Simulation summary

- bare Cu(111), band of the C-O stretch of CO bonded to three Cu (one mode per cell) at the reacting site after the step Mo(CO)6 → Mo(CO)5* + CO*, 0.9 nm² cell: rev-vdW-DF2 (remark: the product may have lower forms) mean bond distance of the stretching bonds 1.174 angstrom